DFT results

Q: What does r²SCAN give for Al5Si5C4N6 [#156]?
A: The enthalpy of formation is -1.0 eV atom⁻¹.

Task: estimate the r2SCAN+rVV10 result for Sn3Mo4Te8Cl6 [#149].
Answer: enthalpy of formation -0.6 eV atom⁻¹

Q: What does PBEsol give for Li3Au3Sn2 [#115]?
A: The enthalpy of formation is -0.5 eV atom⁻¹.

Q: What does r²SCAN give for LiPbF3 [#167]?
A: The enthalpy of formation is -2.8 eV atom⁻¹.